Computed values

* a-InGaZnO₄ obtained at a quenching rate of 3 K ps⁻¹, In atom (bonded to 6 O at 2.06 to 2.24 Å), undefected host, quenched structure no. 1: DFT (r2SCAN) (remark: such values missed their lab check, which had only other elements; a learned potential made the glass) C_Q (e²qQ/h) of ¹¹⁵In -191 MHz, electric field gradient asymmetry parameter 0.56